Computed values

* tetragonal P42/nmc HfO₂ with Y and Mo substituting 6.25% and 3.12% of the cations, respectively, fully relaxed, single Hf₂₉Y₂MoO₆₄ SQS: r2SCAN+rVV10 (remark: not checked against measurements; the cell is held, and may deform if free) average high-frequency dielectric constant ε∞ 4.79
* a-GaZnO (Ga:Zn = 5:1), O atom (of a hydroxyl; neighbours Ga at 1.89 Å (which has 4 O), Ga at 1.90 Å (4 O); H at 0.991 Å; 0.99 Å from the defect) at interstitial H (charge +1; as a hydroxyl; nearest metals Ga at 2.4 Å, Ga at 2.5 Å, Ga at 2.7 Å, Ga at 3.1 Å and Ga at 3.4 Å): HSE06 ΔSCF on r2SCAN geometries (remark: a learned potential made the glass; includes a lasting rearrangement of the glass; without the cell's charged background, about 0.2 eV higher per unit of positive charge) EB(O 1s) − ⟨EB(O 1s, defect-free film)⟩ 1.93 eV
* HfO₂/SiO₂ on strained Si₀.₇₅Ge₀.₂₅(001) lattice-matched in plane to Si, Si dangling bond (backed by one Ge, one O and one Si) with added O (charge +1; 0.2 Å into the Si0.75Ge0.25 from the Si0.75Ge0.25/SiO2 interface at the channel's upper face; nearest its centre are O at 0.8 Å, Si at 0.8 Å and O at 2.0 Å) in a stack: PBEsol on HSE06 geometries (remark: atoms' shifts narrowly missed their lab check; one small model of the interface; the alloy is an ordered stand-in; the defect has rebonded away from its first site) defect-induced Si 2p core-level binding-energy shift without final-state effects, for an individual atom 3.9 Å from the defect centre 0.24 eV, defect-induced O 1s core-level binding-energy shift without final-state effects, for an individual atom 4.0 Å from the defect centre 0.56 eV, initial-state ΔBE(Si 2p) due to the defect (avg. of 2 atoms, 4.0 Å from defect center) 0.14 eV, defect-induced Ge 2p core-level binding-energy shift without final-state effects, for an individual atom 4.1 Å from the defect centre 0.22 eV, defect-induced O 1s core-level binding-energy shift without final-state effects, for an individual atom 4.5 Å from the defect centre 0.21 eV
* a-InGaZnO (In:Ga:Zn = 4:1:1), In atom (bonded to 6 O; 3.79 Å from the defect) at an O vacancy holding one H (charge -1; as H on metal; the missing O was bonded to 4 In; nearest metals In at 1.9 Å, In at 1.9 Å, In at 2.2 Å, In at 2.7 Å and In at 3.9 Å): DFT-r2SCAN (remark: not checked against measurements; a learned potential made the glass; it may ionize in a larger cell; metals trap two of the electrons, and in HSE06 such forms are almost never as stable as charge +1; without the cell's charged background, about 0.2 eV higher per unit of positive charge; with the core hole its sign may differ) In 1s BE shift (initial state only) vs. mean In BE of the defect-free film -0.06 eV, In 1s binding energy shift without final-state effects, relative to the same atom in the absence of the defect -0.14 eV